Calculated properties

Crystal & Space group & System & Theory & Remark & Result \\
\hline
otherwise H-covered Si(001)-2×1 & - & band of the wag of BH2 bonded to Ge and Si (mixed with the bend of SiH bonded to B and two Si; one mode per cell) at the reacting site after the step BH3(g) → BH2* + H* (at the two atoms of one dimer (bare Si and bare Ge)), 2.4 nm² cell & PBEsol & other bonds also changed, which the equation doesn't show; the product may have lower forms & harmonic frequency ω 727 cm^-1 \\
regular near-interface Si–Si bond in SiO$_2$/Si$_{0.75}$Ge$_{0.25}$(001) (Si$_{0.75}$Ge$_{0.25}$ pseudomorphic to Si) & - & 1.5 Å into the Si0.75Ge0.25 from interface 1, total charge 0, reaction: Si-Si + H2O → Si-OH + H-Si & r2SCAN+rVV10 & one path at one site in one model; a route with other bond changes is lower; HSE06 and r2SCAN have different tops; not checked against measurements & E$_a$ (forward) 3.25 eV; reverse energy barrier 3.29 eV \\
SiMe3(NHSiMe3) adsorbed on fluorinated rutile TiO2(110), with 5.2 terminal F and 5.2 bridging F per nm² & - & molecular adsorption, coverage 0.87 nm⁻² & r2SCAN+rVV10 & the gap nearly closes, so it's sensitive to the cell and method; the surface is metastable, as it has a lower form; at best metastable, as a reacted form is lower in r2SCAN+rVV10 & shortest nonbonded H···Ti distance between adsorbate H and surface Ti 3.36 Å; largest-magnitude change in Si-N bond length on adsorption (signed) 0.020 Å \\
gas-phase reaction Os(CO)4 → Os(CO)3 + CO & - & - & a collision-limit estimate on ωB97M-V//PBE0-D3(BJ) & not checked against measurements & log10 k$_∞$ (s⁻¹), upper bound, 200 °C -3.2; log10 k$_∞$ (s⁻¹), upper bound, 300 °C 0.6; log10 k$_∞$ (s⁻¹), upper bound, 400 °C 3.2 \\
(110)-oriented cubic Pb surface & Fm-3m, #225 & 15.9 Å thick slab, relaxed (1×1) surface cell, cleaved between planes 1.77 Å apart, topmost Pb atom & r²SCAN & - & z − z$_{bulk}$ (z along the outward surface normal) -0.33 Å; displacement parallel to the surface from the ideal bulk site 0.00 Å; QTAIM atomic charge 0.02 e; minimum Pb-Pb distance 3.272 Å \\
O-on-As defect near the interface of Al$_2$O$_3$ on an As-terminated In$_{0.5}$Ga$_{0.5}$As(001) substrate & - & 4.4 Å into the In0.5Ga0.5As from interface 1, the upper As-terminated (001) face of In0.5Ga0.5As against Al2O3, at a site bonded to 2 Ga + 2 In, Fermi level at the VBM of In0.5Ga0.5As, against O2 molecules and grey As & HISS & one site in one model; not checked against measurements & E^f (q = +1) -0.64 eV; E^f (q = 0) 0.15 eV \\
Pd_4 cluster on α-cristobalite SiO$_2$(101) functionalized with F at 4.9 per nm² & - & most stable structure located, not reacted with the substrate & rev-vdW-DF2 & the same calculation in r2SCAN+rVV10 missed its lab check & formation energy per atom with respect to bulk metal 2.18 eV; E$_{bind}$ per atom, free-atom reference (positive = stable) 1.84 eV; energy cost of dividing into two surface-bound clusters with 2 and 2 atoms 3.34 eV \\
zircon-type HfSiO$_4$ & - & Al–N complex (Al$_{\mathrm{Si}}$–N$_{\mathrm{O}}$), charge +1, spin 1/2, about C1 symmetry, nucleus: O with 1 Si at 1.63 Å and 2 Hf at 2.16 to 2.29 Å, 2.65 Å from the atom with the most spin & HSE06 & this charge is never the stable one & ¹⁷O isotropic hyperfine coupling constant -4.12 MHz; A$_{dip}$(¹⁷O) (A∥ = A$_{iso}$ + 2A_dip) -2.55 MHz; C$_Q$(¹⁷O) 3.24 MHz; η$_{EFG}$ 0.81; atomic spin population (Voronoi partitioning) 0.014 electrons; net s-electron spin within the atom's projector augmented-wave sphere 0.001 electrons \\
ZnSe & - & selenium divacancy (Va$_{\mathrm{Se}}$–Va$_{\mathrm{Se}}$), charge +2, atom: Se with 4 Zn at 2.38 to 2.53 Å, 4.0 Å from the defect & r²SCAN & - & ground-state partial charge on selenium from Bader analysis -0.79 e; Se Bader charge variation ΔQ with respect to the perfect lattice 0.01 e \\
metal-insulator-metal stack (amorphous Al$_2$O$_3$, TaN(001) electrodes) & - & Ta atom (bonded to 1 O at 2.15 Å and 5 N at 2.23 to 2.82 Å; in the electrode's outer plane) in a stack & LAK ΔSCF on r2SCAN geometries & atoms' shifts narrowly missed their lab check; one small model of the interface; the stack has a lower, rebuilt form & E$_B$^F(Ta 4f, solid) − E$_B$^V(Ta 4f, TaF$_5$ gas) -11.71 eV; ΔBE (Ta 4f, vs. electrode-interior mean) -0.03 eV \\
vanadium at the coincidence-lattice interface of rhodium (111) with the aluminum-terminated (0001) face of α-phase Al$_2$O$_3$ & - & substitutional on Rh (3.2 Å from the interface plane, one solute per 0.75 nm²), 3:1 commensurate cells, misorientation 30°, Al$_2$O$_3$ strains -2.2% and -2.2% & r²SCAN & not checked against measurements; an idealized interface, with no sites tried inside the Al2O3; the cell's two interfaces act on each other across the thin layer; the host has moments that may be an artifact & solute binding energy relative to a substitutional site in bulk Rh, negative if bound -0.35 eV \\
Al vacancy near the SiO$_2$/polar-Al$_{0.25}$Ga$_{0.75}$N interfaces & - & 1.4 Å into the Al$_{0.25}$Ga$_{0.75}$N from interface 2 (N-face (000-1) Al$_{0.25}$Ga$_{0.75}$N against SiO$_2$), site bonded to 4 N & HSE06 & one site in one model; the defect moves or rebonds away from this site; includes a wider rearrangement of the stack; this method missed its lab check; includes rebonding & vertical charge transition level above the Al$_{0.25}$Ga$_{0.75}$N VBM (charge 0 → -1) 4.33 eV; reorganisation energy released in charge state -1 after vertical charge transition from 0 2.44 eV; vertical charge transition level above the Al$_{0.25}$Ga$_{0.75}$N VBM (charge -1 → 0) 0.79 eV; reorganisation energy released in charge state 0 after vertical charge transition from -1 1.10 eV; offset ΔQ of the potential energy minima in the configuration coordinate diagram, 0/-1 16.8 amu^½ Å \\
an O vacancy with added 2 F near the interface of La-doped HfO2/SiO2 on Si(001) & - & 0.2 Å into the amorphous HfO2 from interface 2, the first interface of SiO2 with HfO2 & HISS & one site in one model; shallow levels aren't counted & stable charge state throughout the Si band gap 0.00 e \\
a-InGaZnO (In:Ga:Zn = 3:1:2) & - & Ga atom (bonded to 4 O; 4.00 Å from the defect) at interstitial H (charge -1; as H on metal; nearest metals Zn at 1.6 Å, Zn at 1.8 Å, Zn at 3.0 Å, Zn at 3.6 Å and Ga at 3.7 Å) & r²SCAN & not checked against measurements; a learned potential made the glass; usually not the lowest form at this charge; includes a lasting rearrangement of the glass; without the cell's charged background, about 0.2 eV higher per unit of positive charge; with the core hole its sign may differ & initial-state contribution to the Ga 1s binding energy shift from the average over Ga atoms in the defect-free film -0.12 eV; defect-induced initial-state shift in the Ga 1s binding energy of the same atom -0.12 eV \\
AlH(CH$_3$O)(ads) → AlH(ads) + CH$_3$O(ads) on Al-terminated ZrAl3-type ZrAl$_3$(110) & - & - & r2SCAN+rVV10//rev-vdW-DF2 & the same calculation in rev-vdW-DF2 missed its lab check & activation barrier relative to the adsorbed reactant 0.61 eV \\
gaseous Sn(OAc)2 & - & name: bis(acetato)tin & G0W0@ωB97X-D3(BJ)//ωB97X-D3(BJ) & not checked against measurements & negative of the energy of occupied level 2 relative to vacuum, counted from the highest, degenerate levels grouped 11.0 eV; negative of the energy of occupied level 3 relative to vacuum, counted from the highest, degenerate levels grouped 11.3 eV; negative of the energy of occupied level 4 relative to vacuum, counted from the highest, degenerate levels grouped 11.8 eV; negative of the energy of occupied level 5 relative to vacuum, counted from the highest, degenerate levels grouped 14.0 eV; negative of the energy of occupied level 6 relative to vacuum, counted from the highest, degenerate levels grouped 14.5 eV; negative of the energy of occupied level 7 relative to vacuum, counted from the highest, degenerate levels grouped 14.5 eV \\